Q: What does PBEsol on rescaled r²SCAN geometries give for B bound to a monovacancy in wolfram (space group Im-3m, cubic) (B coordinated by 5 W) (remark: not checked against measurements)?
A: The binding energy of interstitial B to the vacancy (positive if they attract, without zero-point energy) is 2.92 eV and the binding energy of interstitial B to the vacancy (positive if they attract, with zero-point energy from r2SCAN) is 3.00 eV.

Q: What does PBEsol on rescaled r²SCAN geometries give for the V_Al–B complex in intermetallic OsAl (space group Pm-3m, cubic) (B with 8 Os and 6 Al neighbors) (remark: not checked against measurements; the lone vacancy reconstructs, with one Os atom moved from its own site to a site of Al)?
A: The binding energy of interstitial B to the vacancy (positive if they attract, without zero-point energy) is 2.26 eV and the binding energy of interstitial B to the vacancy (positive if they attract, with zero-point energy from r2SCAN) is 2.36 eV.

Task: estimate the r2SCAN result for the V_Al–B complex in trinickel aluminide (space group Pm-3m, cubic) (B coordinated by 8 Ni) (remark: not checked against measurements; run without spin, though r2SCAN would give the crystal moments).
Answer: binding energy of interstitial B to the vacancy (positive if they attract, without zero-point energy) 0.51 eV and binding energy of interstitial B to the vacancy (positive if they attract, with zero-point energy) 0.58 eV

Q: What does PBEsol on rescaled r²SCAN geometries give for the V_Al–B complex in ruthenium monoaluminide (space group Pm-3m, cubic) (B with 8 Ru and 6 Al neighbors) (remark: not checked against measurements; the lone vacancy reconstructs, with one Ru atom moved from its own site to a site of Al)?
A: The binding energy of interstitial B to the vacancy (positive if they attract, without zero-point energy) is 2.76 eV and the binding energy of interstitial B to the vacancy (positive if they attract, with zero-point energy from r2SCAN) is 2.85 eV.

Task: estimate the r²SCAN+rVV10 on rescaled r²SCAN geometries result for B bound to a monovacancy in platinum (space group Fm-3m, cubic) (B coordinated by 5 Pt) (remark: not checked against measurements; run without spin, though r2SCAN would give the crystal moments).
Answer: binding energy of interstitial B to the vacancy (positive if they attract, without zero-point energy) 0.24 eV and binding energy of interstitial B to the vacancy (positive if they attract, with zero-point energy from r2SCAN) 0.25 eV

Task: estimate the r2SCAN result for B trapped at a vacancy of Ti in Ti2AlC (space group P63/mmc) (B next to 3 C) (remark: not checked against measurements; the lone vacancy reconstructs, with one Al atom moved from its own site to a site of Ti).
Answer: binding energy of interstitial B to the vacancy (positive if they attract, without zero-point energy) 0.76 eV and binding energy of interstitial B to the vacancy (positive if they attract, with zero-point energy) 0.72 eV

Q: What does PBEsol on rescaled r²SCAN geometries give for the V_Ru–B complex in ruthenium monosilicide (space group Pm-3m, cubic) (B adjacent to 2 Si and 4 Ru, with off-site displacement of host Si) (remark: not checked against measurements)?
A: The binding energy of interstitial B to the vacancy (positive if they attract, without zero-point energy) is 0.72 eV and the binding energy of interstitial B to the vacancy (positive if they attract, with zero-point energy from r2SCAN) is 0.73 eV.

Task: estimate the r2SCAN result for B trapped at a vacancy of Si in RhSi (space group Pnma) (B next to 6 Rh and 2 Si) (remark: not checked against measurements).
Answer: binding energy of interstitial B to the vacancy (positive if they attract, without zero-point energy) 2.43 eV and binding energy of interstitial B to the vacancy (positive if they attract, with zero-point energy) 2.47 eV

Q: What does r²SCAN+rVV10 on rescaled r²SCAN geometries give for the V_Al–B complex in cobalt monoaluminide (space group Pm-3m, cubic) (B with 8 Co and 6 Al neighbors) (remark: not checked against measurements; run without spin, though r2SCAN would give the crystal moments)?
A: The binding energy of interstitial B to the vacancy (positive if they attract, without zero-point energy) is 4.59 eV and the binding energy of interstitial B to the vacancy (positive if they attract, with zero-point energy from r2SCAN) is 4.69 eV.

Q: What does r²SCAN+rVV10 on rescaled r²SCAN geometries give for B trapped at a vacancy in Mo (space group Im-3m) (B next to 13 Mo) (remark: not checked against measurements)?
A: The binding energy of interstitial B to the vacancy (positive if they attract, without zero-point energy) is 2.84 eV and the binding energy of interstitial B to the vacancy (positive if they attract, with zero-point energy from r2SCAN) is 2.93 eV.

Q: What does r²SCAN+rVV10 on rescaled r²SCAN geometries give for B trapped at a vacancy of Ti in TiSi2 (space group Fddd) (B next to 4 Si and 2 Ti) (remark: not checked against measurements)?
A: The binding energy of interstitial B to the vacancy (positive if they attract, without zero-point energy) is 0.33 eV and the binding energy of interstitial B to the vacancy (positive if they attract, with zero-point energy from r2SCAN) is 0.32 eV.

Task: estimate the r2SCAN result for B bound to a monovacancy in elemental ruthenium (space group P6$_{3}$/mmc, hexagonal) (B coordinated by 8 Ru) (remark: not checked against measurements).
Answer: binding energy of interstitial B to the vacancy (positive if they attract, without zero-point energy) 1.77 eV and binding energy of interstitial B to the vacancy (positive if they attract, with zero-point energy) 1.85 eV

Task: estimate the RPBE on rescaled r²SCAN geometries result for the V_Ti–B complex in titanium monoaluminide (space group P4/mmm, tetragonal) (B with 4 Ti and 8 Al neighbors) (remark: not checked against measurements; run without spin, though r2SCAN would give the crystal moments; it has a very soft mode at the vacancy, so its vibrations are rough).
Answer: binding energy of interstitial B to the vacancy (positive if they attract, with zero-point energy from r2SCAN) 0.21 eV

Task: estimate the r²SCAN+rVV10 on rescaled r²SCAN geometries result for the V_Si–B complex in tungsten silicide (space group I4/mmm, tetragonal) (B with 5 Si and 5 W neighbors) (remark: not checked against measurements).
Answer: binding energy of interstitial B to the vacancy (positive if they attract, without zero-point energy) 3.34 eV and binding energy of interstitial B to the vacancy (positive if they attract, with zero-point energy from r2SCAN) 3.40 eV

Q: What does PBEsol on rescaled r²SCAN geometries give for B trapped at a vacancy of N in TaN (space group P-6m2) (B next to 6 Ta) (remark: not checked against measurements)?
A: The binding energy of interstitial B to the vacancy (positive if they attract, without zero-point energy) is 7.05 eV and the binding energy of interstitial B to the vacancy (positive if they attract, with zero-point energy from r2SCAN) is 7.04 eV.

Task: estimate the RPBE on rescaled r²SCAN geometries result for the V_Al–B complex in titanium trialuminide (space group I4/mmm, tetragonal) (most favorable of the nonequivalent Al sites, B surrounded by 4 Ti and 8 Al atoms) (remark: not checked against measurements).
Answer: binding energy of interstitial B to the vacancy (positive if they attract, without zero-point energy) 1.54 eV and binding energy of interstitial B to the vacancy (positive if they attract, with zero-point energy from r2SCAN) 1.61 eV